Computed values

Task: estimate the DD-PBE0 on HSE06 geometries result for Sc on Hf's site next to interstitial H in HfO2 (space group Pca21) (charge -1, spin 1/2, about C1 symmetry, nucleus: Hf with 7 O at 2.04 to 2.26 Å, 2.6 Å from the atom with the most spin) (remark: hardly checked against measurements for such a metal; this charge is never the stable one; the electron may be partly the host's own; the orbital term is left out, and may be large; the isotropic part lacks core polarization).
Answer: isotropic hyperfine coupling constant of ¹⁷⁷Hf 14.7 MHz and dipolar ¹⁷⁷Hf hyperfine coupling constant T (A∥ = a$_{iso}$ + 2T) 9.43 MHz